Calculated properties

LDA+U run on Cr2F3Cl3 in R3 finished: effective mass of electrons = 4.78 m_0